formula & system & method & remark & result \\
\hline
dissociation step O$_2$(ad) → 2 O(ad) on tetragonal MoSi$_2$(112) with Si termination and 7.3 × 10¹⁴ preadsorbed O atoms per cm² & periodic surface cell of 1.24 square nanometres & rev-vdW-DF2 & this method missed its lab check on clean surfaces' barriers; the surface itself rearranges; the layer rearranges into a lower form than its reference; the layer has a lower arrangement that the search missed; counts from the reactant's rearranged layer; the top may be too high, as its layer is in a higher form than the reactant's; may include a further rebuilding of the surface & E$_a$,rev (from separately adsorbed products) 6.23 eV \\
reaction NH$_2$* → NH* + H* on Ru(0001) precovered with 5.9 NH per nm² & periodic surface cell of 1.02 square nanometres & rev-vdW-DF2 & this method missed its lab check on clean surfaces' barriers; counts from the reactant's rearranged layer & E$_a$,rev (from separately adsorbed products) 1.32 eV; ΔE$_{TS}$ relative to the clean surface (gas-phase reference for both) 0.44 eV \\
*BH$_3$ → *BH$_2$ + *H on Mo(110) predosed with chlorine to 5.3 atoms nm⁻² & periodic surface cell of 1.12 square nanometres & optB88-vdW//rev-vdW-DF2 & the same calculation in rev-vdW-DF2 missed its lab check on clean surfaces' barriers; the layer rearranges into a higher form than its reference, and a lower one may exist & E$_a$,rev (from separately adsorbed products) 0.56 eV \\
the reaction Ni(CH2CHCH2)(Cp)* → Ni(cyclo[CCHCHCHCH])(CH2CHCH2)* + H* on Al/Ni-terminated NiAl(110) precovered with 3.2 I per nm² & 0.94 nm² cell & r2SCAN+rVV10//rev-vdW-DF2 & the same calculation in rev-vdW-DF2 missed its lab check on clean surfaces' barriers; the layer rearranges into a higher form than its reference, and a lower one may exist & E$_a$,rev (from separately adsorbed products) 1.53 eV \\
the reaction SiH2* → SiH* + H* on Co/Si-terminated CoSi(100) precovered with 12.8 Si per nm² & 1.17 nm² cell & RPBE//rev-vdW-DF2 & the surface itself rearranges; the layer rearranges into a higher form than its reference, and a lower one may exist & E$_a$,rev (from separately adsorbed products) 0.55 eV \\
decomposition of *HCOOH to *HCO and *OH on CH$_2$CHCH$_2$-modified Rh(111) (CH$_2$CHCH$_2$ coverage 3.0 nm⁻²) & periodic surface cell of 1.01 square nanometres & RPBE//rev-vdW-DF2 & - & E$_a$,rev (from separately adsorbed products) 0.29 eV; ΔE$_{TS}$ relative to the clean surface (gas-phase reference for both) 0.35 eV \\
elementary reaction Si$_3$H$_8$* → SiH$_3$SiH$_2$SiH$_2$* + H* on the Si-terminated (111) surface of C54-phase TiSi$_2$ at a preadsorbed Cl coverage of 10.3 nm⁻² & periodic surface cell of 1.36 square nanometres & optB88-vdW//rev-vdW-DF2 & the same calculation in rev-vdW-DF2 missed its lab check on clean surfaces' barriers; the surface itself rearranges; the layer rearranges into a lower form than its reference; an adsorbed state may be short-lived; the layer has a lower arrangement that the search missed; counts from the reactant's rearranged layer; the top may be too high, as its layer is in a higher form than the reactant's; may include a further rebuilding of the surface & E$_a$,rev (from separately adsorbed products) 1.85 eV \\
the reaction CCH2CH2CCCH2CHC* → CCH2CH2C* + CCH2CHC* on Ir(211) precovered with 3.7 O per nm² & 1.09 nm² cell & r2SCAN+rVV10//rev-vdW-DF2 & the same calculation in rev-vdW-DF2 missed its lab check on clean surfaces' barriers & E$_a$,rev (from separately adsorbed products) 1.55 eV; ΔE$_{TS}$ relative to the clean surface (gas-phase reference for both) 1.14 eV \\